DFT results

DFT-r2SCAN gives Al3Fe6MnV2 (100) (#71) a WF of 4.7 eV.